First-principles data

* SiH3Cl(a) → SiH2Cl(a) + H(a) on Si-terminated Mo3Si(110) predosed to a coverage of 5.9 I atoms/nm², A = 1.35 nm²: r2SCAN+rVV10//rev-vdW-DF2 (remark: the same calculation in rev-vdW-DF2 missed its lab check on clean surfaces' barriers; the layer rearranges into a higher form than its reference, and a lower one may exist; getting through the layer probably has a higher barrier) activation barrier from the adsorbed reactant 0.73 eV, reverse activation barrier from the separately adsorbed products 0.13 eV, energy of the transition state relative to the gas-phase reactant 0.48 eV
* reaction Al(CH3CH(CH2)CH3)(dmap)* → Al(CH3CH(CH2)CH3)* + dmap* on Al/Cu-terminated θ-CuAl2(101), dmap: 1-dimethylamino-2-propoxide: optB88-vdW//rev-vdW-DF2 (remark: the same calculation in rev-vdW-DF2 missed its lab check) activation barrier from the adsorbed reactant 1.36 eV
* reaction Ti(C6H6)2* → Ti(cyclo[CCHCHCHCHCH])(C6H6)* + H* on Si-terminated C54-TiSi2(111) precovered with 13.2 H per nm², A = 1.82 nm²: RPBE//rev-vdW-DF2 (remark: the surface itself rearranges; the layer rearranges into a lower form than its reference; the layer has a lower arrangement that the search missed; counts from the reactant's rearranged layer; the search may have missed a lower arrangement of the layer; may include a further rebuilding of the surface; the reactant is unbound in this method, so this means little) activation barrier from the adsorbed reactant 1.30 eV
* reaction Ru(CH2CHCH2)2(cod)* → Ru(CH2CHCH2)(CH2CHCH)(cod)* + H* on Ru(0001) precovered with 7.5 NH per nm², 1.59 nm² cell, cod: 1,5-cyclooctadiene: rev-vdW-DF2 (remark: this method missed its lab check on clean surfaces' barriers; the layer has a lower arrangement that the search missed) activation barrier from the adsorbed reactant 0.20 eV
* the reaction Hf(CH3)2(Cp)* → Hf(CH3)(Cp)* + CH3* on Hf/N-terminated HfN(100): optB88-vdW//rev-vdW-DF2 (remark: the same calculation in rev-vdW-DF2 missed its lab check; the saddle has no imaginary mode on a rigid slab) activation barrier from the adsorbed reactant 0.66 eV
* Rh(CH2CHCH2)(CO)2* → Rh(CH2CHCH)(CO)2* + H* on Rh(111) already carrying 6.0 × 10¹⁴ NH/cm², A = 1.01 nm²: rev-vdW-DF2 (remark: this method missed its lab check on clean surfaces' barriers; the layer rearranges into a higher form than its reference, and a lower one may exist) activation barrier from the adsorbed reactant 0.92 eV, energy of the transition state relative to the gas-phase reactant -1.46 eV, energy of the transition state less that on the clean surface, both relative to the gas 1.12 eV
* dissociation of adsorbed N2H4 into adsorbed NH2NH and H on F-precovered Ir(211) (12.8 F atoms per nm²), A = 1.09 nm²: optB88-vdW//rev-vdW-DF2 (remark: the same calculation in rev-vdW-DF2 missed its lab check on clean surfaces' barriers; the layer rearranges into a higher form than its reference, and a lower one may exist) activation barrier from the adsorbed reactant 1.80 eV
* the reaction CH3CH(CH3)OH* → CH3CH(CH3)O* + H* on Mo(110) precovered with 5.3 I per nm², 1.12 nm² cell: r2SCAN+rVV10//rev-vdW-DF2 (remark: the same calculation in rev-vdW-DF2 missed its lab check on clean surfaces' barriers) activation barrier from the adsorbed reactant 0.50 eV, energy of the transition state less that on the clean surface, both relative to the gas 0.51 eV
* reaction Si2Cl6* → 2 SiCl3* on Si-terminated tetragonal MoSi2(112) precovered with 16.9 Si per nm², A = 1.24 nm²: r2SCAN+rVV10//rev-vdW-DF2 (remark: the same calculation in rev-vdW-DF2 missed its lab check on clean surfaces' barriers; the surface itself rearranges; the layer rearranges into a lower form than its reference; the layer has a lower arrangement that the search missed; counts from the reactant's rearranged layer; a lower path, on which other bonds change too, may exist; DFT didn't follow the whole path) activation barrier from the adsorbed reactant 0.94 eV
* elementary step CH2CHCH* → CHCHCH* + H* on δ-phase Ni2Si(100) in the b < a < c axis setting (Ni termination) with Si pre-adsorbed at 15.3 per nm², A = 1.05 nm²: r2SCAN+rVV10//rev-vdW-DF2 (remark: the same calculation in rev-vdW-DF2 missed its lab check on clean surfaces' barriers; the surface itself rearranges) activation barrier from the adsorbed reactant 1.73 eV
* AlClI(ads) → AlCl(ads) + I(ads) on Al/Cu-terminated η2-CuAl(001) in the b < c < a axis setting: optB88-vdW//rev-vdW-DF2 (remark: the same calculation in rev-vdW-DF2 missed its lab check) activation barrier from the adsorbed reactant 0.24 eV
* AlClF(ads) → AlF(ads) + Cl(ads) on Al-terminated NiAl(100): r2SCAN+rVV10//rev-vdW-DF2 (remark: the same calculation in rev-vdW-DF2 missed its lab check) activation barrier from the adsorbed reactant 0.41 eV
* the reaction TaH3(NH3)Cp2* → TaH2(NH3)Cp2* + H* on N-terminated ε-TaN(10-11): RPBE//rev-vdW-DF2 (remark: an adsorbate's ring lies on the surface, and has nearly left its metal; a lower path, on which other bonds change too, may exist) activation barrier from the adsorbed reactant 0.37 eV
* SiH2Cl2(ad) → SiHCl2(ad) + H(ad) on Ni/Si-terminated NiSi(111) precovered with CO at 8.6 × 10¹⁴ cm⁻², A = 1.16 nm²: rev-vdW-DF2 (remark: this method missed its lab check on clean surfaces' barriers; the surface itself rearranges; the barrier may be too high, as the path starts above the reactants' lowest state) activation barrier from the adsorbed reactant 1.40 eV
* conversion of the ring species cyclo[C(CC)CCHCHCH]* to cyclo[C(CC)CCCHCH]* with release of H* onto Al/Ru-terminated RuAl(110): r2SCAN+rVV10//rev-vdW-DF2 (remark: the same calculation in rev-vdW-DF2 missed its lab check; the slab's lower magnetic state isn't used) activation barrier from the adsorbed reactant 0.89 eV
* reaction SiH3CH3* → CH3* + SiH3* on Si-terminated PtSi(011) (axes b < a < c) precovered with 4.4 PF3 per nm², A = 1.58 nm²: optB88-vdW//rev-vdW-DF2 (remark: the same calculation in rev-vdW-DF2 missed its lab check on clean surfaces' barriers; the layer rearranges into a lower form than its reference; counts from the reactant's rearranged layer; the search may have missed a lower arrangement of the layer) activation barrier from the adsorbed reactant 1.35 eV
* reaction Ti(CH3)Cl3* → Ti(CH3)Cl2* + Cl* on Al-terminated Al3Ti(110) precovered with 7.1 CH3 per nm², A = 1.4 nm²: rev-vdW-DF2 (remark: this method missed its lab check on clean surfaces' barriers; an adsorbed state may be short-lived; the layer has a lower arrangement that the search missed; the surface itself rearranges; the layer rearranges into a higher form than its reference, and a lower one may exist; the search may have missed a lower arrangement of the layer; the layer is metastable; a lower path may have been missed; only an estimate, as no saddle converged) activation barrier from the adsorbed reactant 1.59 eV
* reaction W(C6H6)2* → W(cyclo[CCHCHCHCHCH])(C6H6)* + H* on W(110): RPBE//rev-vdW-DF2 activation barrier from the adsorbed reactant 0.66 eV, energy of the transition state relative to the gas-phase reactant 0.62 eV
* reaction Ni(iPr-amd)2* → Ni(CH3CH(CH3)NC(CH3)NC(CH3)CH3)(iPr-amd)* + H* on Al-terminated Ni2Al3(10-11), iPr-amd: N,N'-diisopropylacetamidinate: RPBE//rev-vdW-DF2 (remark: the barrier may be far too high, as the path may not begin at the reactant's lowest pose) activation barrier from the adsorbed reactant 1.53 eV, energy of the transition state relative to the gas-phase reactant -0.55 eV
* Mo(NH3)P(PF3)2_ads → MoP(PF3)2_ads + NH3_ads on Mo2N(001) (β phase, Mo/N surface termination): r2SCAN+rVV10//rev-vdW-DF2 (remark: the same calculation in rev-vdW-DF2 missed its lab check) activation barrier from the adsorbed reactant 1.11 eV
* F loss from SiCl2F* to give SiCl2* and F* on the Si-terminated (210) facet of HfSi (axis convention b < c < a): optB88-vdW//rev-vdW-DF2 (remark: the same calculation in rev-vdW-DF2 missed its lab check) activation barrier from the adsorbed reactant 0.57 eV
* reaction SiH2SiH2* → 2 SiH2* on Sc/Si-terminated ScSi(010) (axes c < a < b): RPBE//rev-vdW-DF2 activation barrier from the adsorbed reactant 0.78 eV
* the reaction Si3H8* → SiH3SiH2SiH2* + H* on Si-terminated IrSi(011) (axes b < a < c) precovered with 4.4 PF3 per nm², 1.57 nm² cell: rev-vdW-DF2 (remark: this method missed its lab check on clean surfaces' barriers) activation barrier from the adsorbed reactant 0.97 eV, reverse activation barrier from the separately adsorbed products 1.72 eV, energy of the transition state relative to the gas-phase reactant 0.58 eV
* reaction Co(tmeda)Cl2* → CoCl2* + tmeda* on Co/Si-terminated CoSi2(110), tmeda: tetramethylethylenediamine: optB88-vdW//rev-vdW-DF2 (remark: the same calculation in rev-vdW-DF2 missed its lab check; the path may rise further; only an estimate, as no saddle converged) activation barrier from the adsorbed reactant 0.70 eV, energy of the transition state relative to the gas-phase reactant -1.73 eV
* reaction CH2N* → HCN* + H* on Ru/Si-terminated CsCl-type RuSi(110) precovered with 14.4 Si per nm², A = 0.97 nm²: r2SCAN+rVV10//rev-vdW-DF2 (remark: the same calculation in rev-vdW-DF2 missed its lab check on clean surfaces' barriers) activation barrier from the adsorbed reactant 2.17 eV, energy of the transition state less that on the clean surface, both relative to the gas 0.04 eV
* the reaction SiF2I2* → SiFI2* + F* on Si/Ti-terminated Ti5Si3(0001): optB88-vdW//rev-vdW-DF2 (remark: the same calculation in rev-vdW-DF2 missed its lab check; the program warned about an electronic state; an adsorbate has partly split; the barrier may be too low, as DFT didn't follow the whole path; it probably has a faster way to split) activation barrier from the adsorbed reactant 0.26 eV
* Ni(CO)4_ad → Ni(CO)3_ad + CO_ad on Ni-precovered NiSi2(111) (Si-term., 15.6 Ni_ad/nm²), A = 1.15 nm²: RPBE//rev-vdW-DF2 (remark: an adsorbed state may be short-lived; it may split as it lands; the saddle is mainly another motion than the bond's breaking) activation barrier from the adsorbed reactant 0.15 eV